First-principles data

[DFT-PBEsol] AlAsInP (R3m): volume = 24.0 Å³/atom
[DFT-r2SCAN] Cd2CuGaS4 (I-42m), silver incorporated on the copper sublattice, sublattice concentration 1/5: substitution energy = 0.17 eV
[DFT-PBEsol] MnS (R-3m), neutral hydrogen interstitial, 28-atom simulation cell: calculated widest gap near the Fermi level = 0.217 eV, calculated gap between filled and empty levels = 0.217 eV
[DFT-PBEsol] La2PdPt3Ga3Al3 (P3m1): density = 9.614 g/cm³, mean distance to the nearest neighbour = 2.692 Å, lattice constant a = 5.457 Å, lattice constant c = 8.435 Å, mean distance from Pd to its 6 nearest neighbours = 2.634 Å, mean distance from Pt to its 6 nearest neighbours = 2.632 Å
[DFT-PBE] SrCo2As2 (I4/mmm): net magnetic moment = 0.20 μB/atom
[PBE+D3(BJ)] Mo3ReS8 (Pm), two-dimensional structure, N = 2 layers (remark: doubtful): work function = 4.16 eV
[DFT-PBEsol] ordered Hf0.25Ti0.75O2 (Amm2), fluorine incorporated on the oxygen sublattice (site 5 of 6), 6.25% F doping: net spin moment of the cell = 1 μB, largest spin moment on one atom = 0.283 μB
[DFT-r2SCAN] Ge4NbTi(010) surface (Amm2), d_slab = 5.6 Å: density of states within about 0.2 eV of the Fermi level = 0.733 states/eV per atom